ordered Sn0.5Ge0.5ScSbS4 (C222) by DFT (PBE) => calculated Eg 0.19 eV
RuRh (C2), P = 4 GPa by AM05 => calculated Eg 0.00 eV
tetragonal BaTiO3 (P4mm), at 8 GPa by GW (G0W0@PBE) => calculated Eg 3.30 eV; vs measured: BaTiO3 (P4mm) at ambient pressure: band gap = 3.3 eV
beta-trisilicon tetranitride (P63/m), [0001] axis strained by +2.4%, remaining dimensions unchanged by DFT (PBE) => calculated Eg 3.77 eV; vs measured: unstrained Si3N4 (amorphous): band gap = 5.0 eV (approximate value)
In3Al3N5P (P3m1), (0001)-plane biaxial strain: +1.5%, cell clamped out of plane by r2SCAN0 => calculated Eg 0.65 eV
Nb4VC2N3 (P-6m2), -1.5% axial strain in the [11-20] direction by PBE+SOC => calculated Eg 0.00 eV
Ge5C7 (P3m1) by r2SCAN+SOC => calculated Eg 0.00 eV
ScAlN2 (Pna21) by DFT (PBEsol) => calculated Eg 2.51 eV
B2 NiGa (Pm-3m), -1% biaxial strain in the (110) plane by DFT (PBEsol) => calculated Eg 0.00 eV
YAlSe3 (R-3c) by HSE06@PBE => calculated Eg 1.55 eV
InGa2SbBi2 (P3m1), +0.75% biaxial strain in the (0001) plane by AM05 => calculated Eg 0.00 eV
Ti2Sn3S10 (C2/m), +2.25% uniaxial strain along [010], other dimensions held by PBE+D3(BJ) => calculated Eg 0.52 eV
CdCl2-type NiCl2 (R-3m), +2% biaxial strain in the (0001) plane by hybrid DFT (HSE06) => calculated Eg 4.12 eV; vs measured: unstrained NiCl2 (R-3m): band gap = 4.7 eV
Sr2HfFeO6 (Fm-3m), ferromagnetic order by HSEsol => calculated Eg 0.00 eV
CO2 (carbon dioxide) (C2221) by vdW-DF-cx => calculated Eg 6.73 eV
MgSn2O3 (Cmc21) by HSE06@PBE => calculated Eg 1.79 eV